Simulation summary

Crystal	Symmetry	System	Functional	Remark	Result
monoclinic Ba4SbICl4	Cm	-	DFT-r2SCAN	-	enthalpy of formation -2.42 eV/atom
monoclinic nickel diarsenide	C2/c	on the lattice of PdAs2	PBEsol+DMFT	-	maximum dynamically screened moment of a d shell in the paramagnetic state 0.184 μB; largest instantaneous d-shell moment m_inst 0.991 μB; quasiparticle mass enhancement 1.556
rhombohedral BeCd2Zn5Se8	R3m	-	DFT-r2SCAN	-	enthalpy of formation -0.79 eV/atom
SrBe2P2	I4/mmm	-	PET-OMat-S (machine-learned potential)	without LO-TO splitting	ω_max(Γ) 558 cm-1